compound  space group  case  functional  near-Fermi-level density of states (DOS, window half-width ≈ 0.2 eV) [states/eV per atom]  strain-induced change in total energy [meV per atom]  average in-plane normal stress (+ tensile, − compressive) [GPa]
PtPdSe$_{4}$  C2/m  (100) plane strained biaxially by -0.75%  r2SCAN+D3(BJ)-ATM  0.293  1.115  -1.224